compound, case, theory, remark, greatest force pulling the Cl back [eV/Å], rise of the Cl at the greatest force [Å], angle of its flight from the normal (as the Cl comes clear) [degrees], kinetic energy of its lateral motion (as the Cl comes clear) [eV], kinetic energy of the slab (as the Cl comes clear) [eV], largest displacement in the slab (as the Cl comes clear) [Å]
"initially bare cubic TaN(100), then modified (added Cl: 1.3 per nm²)", "recoil ejection of Cl from the surface, outward normal impulse on an outermost chlorine atom bound to 1 surface tantalum atom, recoil energy 4.672 eV, one trajectory in a 0.77 nm² simulation cell at 0 K", r²SCAN molecular dynamics, the fragment may still share charge with the slab where its flight was stopped, 2.00, 0.60, 0, 0.00, 0.09, 0.11